We ran QSGW with the vertex on YCdPSe in P3m1 and found that its band gap by QSGW with the vertex is 2.15 eV and its least direct gap by QSGW with the vertex is 2.74 eV.

When LiMgInTe3 in Cc, No. 9 is calculated with QSGW with the vertex, the band gap by QSGW with the vertex is 3.12 eV and the least direct gap by QSGW with the vertex is 3.12 eV.

When beryllia in F-43m, No. 216 is calculated with QSGW with the vertex, the band gap by QSGW with the vertex is 10.79 eV and the least direct gap by QSGW with the vertex is 11.56 eV. When BeO (P63mc) is measured, the band gap is 10.6 eV. When BeO (bromellite, P63mc) is measured, the band gap is 10.2 eV.

When 2H-SiC in P63mc is calculated with QSGW with the vertex, the band gap by QSGW with the vertex is 3.70 eV and the least direct gap by QSGW with the vertex is 5.52 eV. When SiC (P63mc) is measured, the band gap is 3.2 eV (2H). When SiC (cubic, F-43m) is measured, the smallest direct gap is 6.0 eV (300 K).